| formula | symmetry | system | theory | result |
|---|---|---|---|---|
| CoAuCu | P3m1 | - | EAM (force field) | shear modulus (VRH average) 38.12 GPa; E_Hill 105.2 GPa; c11 213.7 GPa; c12 120.9 GPa; c13 106.7 GPa; c33 223.4 GPa |
| trigonal ordered Ga0.5Al0.5P | P3m1, No. 156 | on the lattice of GaAlAs2 | LDA | shear modulus (VRH average) 47.00 GPa; E_Hill 108.5 GPa; c11 120.4 GPa; c12 23.51 GPa; c13 12.06 GPa |
| cubic ordered Sc0.75In0.25N | Pm-3m, No. 221 | - | PBE | shear modulus (VRH average) 130.4 GPa; E_Hill 318.0 GPa; c11 334.3 GPa; c12 115.8 GPa; c44 146.8 GPa |
| PdNiSn2 | Pmn21 | - | PET-OMat-S (machine-learned potential) | shear modulus (VRH average) 29.90 GPa; E_Hill 81.49 GPa |
| tetragonal Zr2Ge2PCl | P4mm, No. 99 | - | PET-MAD-S 1.6 (machine-learned potential) | shear modulus (VRH average) 66.79 GPa; E_Hill 167.0 GPa; c11 179.0 GPa; c12 76.86 GPa; c13 71.88 GPa; c33 205.2 GPa |
| orthorhombic LaBi2 | Cmmm, No. 65 | - | MACE-MPA-0 (machine-learned potential) | shear modulus (VRH average) 14.73 GPa; E_Hill 40.07 GPa; Poisson's ratio (Voigt–Reuss–Hill average) 0.360; speed of sound (longitudinal, polycrystalline) 2.677 km s⁻¹; transverse acoustic velocity v_T in polycrystalline form 1.252 km s⁻¹; θ_D from the mean sound velocity 131.1 K |
| hexagonal NaLaCu10 | P6/mmm, No. 191 | - | PET-OMat-S (machine-learned potential) | shear modulus (VRH average) 36.74 GPa; E_Hill 97.26 GPa; c11 128.1 GPa; c12 63.05 GPa; c13 72.05 GPa; c33 166.4 GPa |
| monoclinic Ir2Pd2Si3Ge | Pm, No. 6 | - | PET-OMat-S (machine-learned potential) | shear modulus (VRH average) 79.75 GPa; E_Hill 207.7 GPa; Poisson's ratio (Voigt–Reuss–Hill average) 0.302; speed of sound (longitudinal, polycrystalline) 5.215 km s⁻¹; transverse acoustic velocity v_T in polycrystalline form 2.778 km s⁻¹; θ_D from the mean sound velocity 373.4 K |